{"formula": "β-Si3N4(0001) with 6.0 Cl and 6.0 NH per nm²", "case": "reaction MoCl5 → MoCl4(Cl)* + Cl* (in which the surface's Si-Cl bond parts, with what it took from the surface in brackets), 1.50 nm² cell, gas at 10 Pa", "xc": "transition-state theory on HSE06-D3(BJ)//r2SCAN+rVV10", "remark": "r2SCAN+rVV10 missed its lab check on sticking probabilities", "log10 of the net rate per site in s⁻¹ at 150 °C, ignoring competing reactions": -17.6, "log10 of the net rate per site in s⁻¹ at 250 °C, ignoring competing reactions": -14.5, "log10 of the net rate per site in s⁻¹ at 350 °C, ignoring competing reactions": -12.3, "log10 of the net rate per site in s⁻¹ at 450 °C, ignoring competing reactions": -10.7}
{"formula": "pristine Cu(111)", "case": "reaction Ru(PhEt)(Et-chd) → Ru(PhEt)* + Et-chd* (Ru(PhEt)(Et-chd) = (1-ethyl-1,4-cyclohexadiene)(ethylbenzene)ruthenium) at a full inhibitor layer of butanethiol (bound by BuSH → C4H9S* + ½ H2; 6.1 per nm²), 1.48 nm² supercell, gas pressure 10 Pa", "xc": "transition-state theory on r2SCAN+rVV10", "remark": "not checked against measurements; a structure isn't fully relaxed; a surface atom is drawn up, over an unknown barrier; from a constrained structure, not a true saddle; its electronic state is in doubt; the final products' energy is unknown; with estimated vibrations", "log10 of the net rate per site in s⁻¹ at 150 °C, ignoring competing reactions": -53.6, "log10 of the net rate per site in s⁻¹ at 250 °C, ignoring competing reactions": -43.2, "log10 of the net rate per site in s⁻¹ at 350 °C, ignoring competing reactions": -36.2}